Simulation summary

F on S's site in Ag2GaAlS4 in I-4 was studied in HSE, where its transition level above valence band (+1/-1) equals 1.90 eV and its transition level below conduction band (+1/-1) equals 0.81 eV.

the orthorhombic CaYCuSe2S(001) surface in #63 (terminated by half a plane of CaCuS over Se, from the bulk band edges) was studied in HSE, where its electron affinity equals 3.50 eV.

Within HSE, the yttrium hafnate pyrochlore(211) surface (terminated by half a plane of YHfO over O, from the bulk band edges) is found to have an ionization energy of 5.85 eV.

Within r2SCAN+rVV10 with HSE06 band edges, Mg on Dy's site in KDyS2 in R-3m is found to have a unpaired electrons outside 4f shells (charge +1) of 0.00, a unpaired electrons outside 4f shells (charge 0) of 1 and a unpaired electrons outside 4f shells (charge -1) of 0.00.

Within r²SCAN, a (11-20)-oriented surface of hexagonal tantalum vanadium silicide (Ta2V3Si) in #194 (terminated by 2 V over Ta2VSi) is found to have a work function of 3.45 eV.

An isolated Ir solute atom in orthorhombic nickel monogermanide in #62 was studied in r²SCAN (remark: it replaces Ni), where its heat of solution at saturation equals 0.03 eV and its change of volume equals 4.9 Å³ per solute atom.

Within r²SCAN, a (103)-oriented surface of tetragonal bismuth zirconium oxide (BiZr2O2) in #139 (terminated by O over Zr) is found to have a surface energy of 0.94 J/m².

A neutral Al vacancy in MoAl5 in P6322 (site 6g at 0.66 0 0, Al-rich) was studied in r²SCAN, where its formation energy equals 1.96 eV.

Within r2SCAN+rVV10 with HSE06 band edges, antisite Bi on the In sublattice in orthorhombic barium bismuth indium selenide (Ba2BiInSe5) in #36 (at the allowed chemical potentials that minimize its formation energy) (remark: further charges may be stable) is found to have a formation energy with Fermi level in mid gap of 0.17 eV.

Within r2SCAN+rVV10, the (01-18) surface of PbSnTe2 in R3m (ending in Sn over Te, from the bulk band edges) is found to have an electron affinity of 3.97 eV.

Within r2SCAN with HSE06 band edges, Nd incorporated on the Cu sublattice in trigonal BaCu2GeS4 in #152 (remark: further charges may be stable) is found to have a zero phonon line (electron capture at charge +1) of 1.22 eV, a relaxation energy (electron capture at charge +1) of 0.47 eV, a mean phonon energy (electron capture at charge +1) of 24 meV, a lower bound on the Huang Rhys factor (electron capture at charge +1) of 19.3, a classical barrier to nonradiative capture (electron capture at charge +1) of 0.30 eV and an emission peak if radiative (electron capture at charge +1) of 0.75 eV.

the monoclinic Ba2ZnAsN(10-1) surface in #11 (terminated by As over Ba, from the bulk band edges) was studied in r2SCAN+rVV10, where its ionization energy equals 3.12 eV.

the orthorhombic intermetallic Mn2CoSn3(110) surface in #65 (terminated by half a plane of MnSn over Sn) was studied in r²SCAN, where its surface energy equals 0.89 J/m².

Within HSE, antisite Bi on the S sublattice in monoclinic bismuth scandium sulfide (BiScS3) in #11 (2e site (0.73, 0.25, 0.97)) is found to have a transition level above valence band (+3/+1) of 0.80 eV, a transition level below conduction band (+3/+1) of 1.01 eV, a transition level above valence band (+1/0) of 0.82 eV, a transition level below conduction band (+1/0) of 0.99 eV, a transition level above valence band (0/-1) of 0.85 eV and a transition level below conduction band (0/-1) of 0.97 eV.

Within HSE, antisite N on the O sublattice in rhombohedral Ba2CaC6O6N6 in #148 is found to have a transition level above valence band (+1/0) of 0.84 eV, a transition level below conduction band (+1/0) of 5.19 eV, a transition level above valence band (0/-1) of 2.90 eV and a transition level below conduction band (0/-1) of 3.13 eV.

Within r²SCAN, the (0001) surface of Y4MgAg2Zn in R-3m (ending in half a plane of Mg over Y) is found to have a surface energy of 1.15 J/m².

Within HSE, a (010)-oriented surface of orthorhombic strontium zinc fluoride (Sr2ZnF6) in #64 (terminated by F over Zn, from the bulk band edges) is found to have an electron affinity of 1.06 eV.

Ce incorporated on the Al sublattice in AlN (aluminium nitride) was studied in DD-RSH-CAM, where its emission width at 300 K (electron capture at charge +1) equals 0.68 eV.

Within HSE, O on P's site next to Te on P's site in zinc-blende GaP in F-43m (remark: the host may rearrange around O_P–Te_P(0)) is found to have a transition level above valence band (+2/0) of 0.83 eV and a transition level below conduction band (+2/0) of 1.40 eV.

Nb incorporated on the Hf sublattice in orthorhombic barium hafnium fluoride (Ba3HfF10) in #63 was studied in r2SCAN with HSE06 band edges, where its zero phonon line (hole capture at charge 0) equals 4.91 eV, its relaxation energy (hole capture at charge 0) equals 1.29 eV, its mean phonon energy (hole capture at charge 0) equals 55 meV, its lower bound on the Huang Rhys factor (hole capture at charge 0) equals 23.5, its classical barrier to nonradiative capture (hole capture at charge 0) equals 2.54 eV and its emission peak if radiative (hole capture at charge 0) equals 3.62 eV.

Within r2SCAN with HSE06 band edges, W incorporated on the As sublattice in trigonal PbAs2O6 in #162 is found to have a unpaired electrons (charge +1) of 0.00, a unpaired electrons (charge 0) of 1 and a unpaired electrons (charge -1) of 0.00.

The (001) surface of Y2Zr8O19 in P-4m2 (ending in O over Y, from the bulk band edges) was studied in HSE, where its ionization energy equals 8.57 eV.

Within r2SCAN+U, the (10-1) surface of CoMn(PO4)2 in P21/m (ending in 2 O over O) is found to have a surface energy of 0.50 J/m².

Within r2SCAN with HSE06 band edges, Th vacancy in ThOSe in P4/nmm (remark: further charges may be stable) is found to have a transition level above valence band (0/-4) of 0.54 eV and a transition level below conduction band (0/-4) of 1.07 eV.

A configurationally random alloy of ZnGe0.25Si0.75As2 in #122 was studied in r²SCAN, where its volume equals 21.7 Å³ per atom.

Within r²SCAN, a (101)-oriented surface of tetragonal lanthanum platinum germanide (LaPtGe) in #109 (terminated by La over Pt) is found to have a work function of 2.77 eV.

Within r2SCAN+rVV10, the (010) surface of montroydite (HgO) in Pnma (ending in HgO over HgO, from the bulk band edges) is found to have an electron affinity of 4.28 eV.

S on O's site in γ-TeO2 in P212121 (site 4a at 0.17 0.25 0.22) was studied in r2SCAN with HSE06 band edges (remark: further charges may be stable), where its transition level above valence band (+3/+2) equals 1.06 eV, its transition level below conduction band (+3/+2) equals 3.19 eV, its transition level above valence band (+2/0) equals 1.38 eV and its transition level below conduction band (+2/0) equals 2.87 eV.

Ba incorporated on the K sublattice in orthorhombic KCaF3 (potassium calcium trifluoride) in #62 (at the allowed chemical potentials that minimize its formation energy) was studied in r2SCAN with HSE06 band edges (remark: further charges may be stable), where its formation energy with Fermi level at valence band top (charge +1) equals -6.87 eV and its formation energy with Fermi level at valence band top (charge -1) equals 11.00 eV.

The (10-11) surface of SrCuP in P63/mmc (ending in Sr over Cu and, on the other side, ending in Cu over P) was studied in r²SCAN, where its mean surface energy equals 1.09 J/m² and its mean tensile surface stress averaged over directions equals 0.2 N/m.

Within r2SCAN with HSE06 band edges, Eu incorporated on the Ca sublattice in monoclinic ordered Sr0.75Ca0.25HfO3 in #6 (remark: Its formation energy is below zero at every Fermi level, so either the crystal takes up this defect in bulk, or a competing phase that would limit it isn't listed) is found to have an emission width at 300 K (hole capture at charge 0) of 0.57 eV.

Within r2SCAN+rVV10 with HSE06 band edges, antisite Te on the Hg sublattice in cubic ordered Mg0.25Hg0.75Te in #215 (at the allowed chemical potentials that minimize its formation energy) is found to have a formation energy with Fermi level in mid gap of 1.57 eV.